DFT results

CsGeI2Cl (Cm) / HSEsol / net spin moment: 0.00 μB per atom
KHfO2F (P4/mmm) / HSEsol / net spin moment: 0.00 μB per atom
AgTcO(PO4) (Pna21) / DFT (r2SCAN) / net spin moment: 0.00 μB per atom
RbGdTeS (Pmmn) / hybrid DFT (HSE06) / net spin moment: 0.00 μB per atom
K4MgCr2F11 (C2/c) / r2SCAN+U / net spin moment: 0.00 μB per atom
Ti2VCo3B3 (Amm2) / DFT (r2SCAN) / net spin moment: 0.00 μB per atom
VTcI6 (R3) / r2SCAN+rVV10 / net spin moment: 0.00 μB per atom
FeO2 (P-31m) / r2SCAN+U / net spin moment: 0.22 μB per atom
K4(B3H8)2(B12H12) (C2/m) / DFT (r2SCAN) / net spin moment: 0.00 μB per atom
KB5C (Ima2) / DFT (PBE) / net spin moment: 0.00 μB per atom
Sr4FeO5 (P21/m) / r2SCAN+U / net spin moment: 0.00 μB per atom
PuO2(OH)2·4H2O (P1) / r2SCAN+rVV10 (remark: the magnetic order is undecided) / net spin moment: 0.11 μB per atom
ScS2 (Pa-3) / DFT (PBE) / net spin moment: 0.00 μB per atom
Ba3TiTc2O9 (Amm2) / r2SCAN+U / net spin moment: 0.00 μB per atom
RbCuFe2O4 (P21) / DFT (r2SCAN) / net spin moment: 0.00 μB per atom
ZrMn6Ge6 (P6/mmm) / DFT (r2SCAN) / net spin moment: 0.00 μB per atom